First-principles data

Task: estimate the DFT-LDA result for NaBrF2 (space group P6_3/mmc).
Answer: average high-frequency dielectric constant 2.488 and zero-frequency electronic refractive index (directional average) 1.577

Task: estimate the DFT-LDA result for BeMg3S4 (space group R-3m).
Answer: average high-frequency dielectric constant 6.185, zero-frequency electronic refractive index (directional average) 2.487 and Δn (ne − no) -0.029

Q: What does DFT (PBEsol) give for CsNa2SbSe4 (space group I-42m)?
A: The average high-frequency dielectric constant is 4.720 and the zero-frequency electronic refractive index (directional average) is 2.173.

Q: What does DFT (PBEsol) give for InYN2 (space group Pmn2_1) (remark: doubtful)?
A: The average high-frequency dielectric constant is 7.177 and the zero-frequency electronic refractive index (directional average) is 2.679.

Task: estimate the DFT (PBEsol) result for K3H2F (space group P-3m1).
Answer: average high-frequency dielectric constant 2.543, zero-frequency electronic refractive index (directional average) 1.595 and Δn (ne − no) -0.017

Q: What does AK13 give for Al2GaBAs4 (space group Amm2) (remark: doubtful)?
A: The average high-frequency dielectric constant is 9.172 and the zero-frequency electronic refractive index (directional average) is 3.029.

Task: estimate the r2SCAN+D3(BJ) result for Cs2SeI4 (space group I4/mmm) (-2.4% biaxial strain in the (001) plane).
Answer: average high-frequency dielectric constant 3.976 and zero-frequency electronic refractive index (directional average) 1.994

Q: What does r2SCAN+D3(BJ)-ATM give for SnMg2O4 (space group P-3m1)?
A: The average high-frequency dielectric constant is 3.405, the zero-frequency electronic refractive index (directional average) is 1.845 and the Δn (ne − no) is 0.092.